Q: What does r2SCAN+rVV10 give for Ge2H7NS [Cc]?
A: The theoretical density is 2.370 g/cc, the mean NN distance is 1.409 Å, the unit-cell parameter a is 6.007 Å, the cell parameter along the b axis is 10.81 Å, the c-axis length is 8.566 Å and the cell angle beta (conventional cell) is 90.44 deg.

Task: estimate the MACE-MPA-0 (machine-learned potential) result for AlFeCu2O4 [P312, no. 149].
Answer: V/N 11.2 Å^3/atom

Q: What does MACE-MPA-0 (machine-learned potential) give for ZnNi8 [I4/mmm, no. 139]?
A: The Hill-averaged shear modulus G_H is 81.37 GPa, the polycrystalline Young's modulus (Hill) is 213.6 GPa, the elastic stiffness constant C11 is 324.6 GPa, the elastic stiffness constant C12 is 84.22 GPa, the elastic stiffness constant C13 is 160.1 GPa and the elastic stiffness constant C33 is 254.4 GPa.

Task: estimate the DFT (PBEsol) result for CuNi6Ti5 [Immm, no. 71] (remark: without LO-TO splitting).
Answer: ω_max(Γ) 299 cm-1

Q: What does DFT (PBEsol) give for MgCaPH [R-3m, no. 166] (+2% biaxial strain in the (0001) plane)?
A: The conduction-band effective mass is 0.47 m_e.

Q: What does DFT (PBEsol) give for BiCu6SbSe8 [Amm2, no. 38] (+1.2% biaxial strain in the (001) plane)?
A: The V/N is 22.8 Å^3/atom.

Task: estimate the hybrid DFT (HSE06) result for Ir7Ru [Fm-3m, no. 225].
Answer: calculated energy band gap 0.00 eV

Task: estimate the PBEsol+DMFT result for ordered Zr0.5Ti2.5GaO [Amm2, no. 38].
Answer: maximum PM-phase persistent d-shell moment 0.177 μB, largest instantaneous d-electron local moment 1.617 μB and quasiparticle mass enhancement 1.216

Task: estimate the hybrid DFT (HSE06) result for ZrSnTeS2Se [Cm] (remark: doubtful: it includes the strain energy of another functional's geometry).
Answer: formation energy per atom -0.84 eV atom⁻¹

Q: What does optPBE-vdW give for PtTi2ZrSi4 [Pm, no. 6] (remark: doubtful: it includes the strain energy of another functional's geometry)?
A: The formation energy per atom is -0.54 eV atom⁻¹.

Q: What does DFT (PBEsol) give for Ir5InAl4 [P4/mmm]?
A: The formation energy per atom is -0.76 eV atom⁻¹.

Q: What does DFT (PBEsol) give for ordered Cd0.2Zn0.8S0.4Se0.6 [I-4m2, no. 119]?
A: The incompressibility is 67 GPa.